DFT results

With r2SCAN, we obtain for VTaO4 (space group I-4m2) a DOS near EF (about ±0.4 eV) of 0.264 states/eV per atom, a spin polarization near the Fermi level of 95.92 % and a largest local magnetic moment (spin contribution) of 1.661 Bohr magnetons.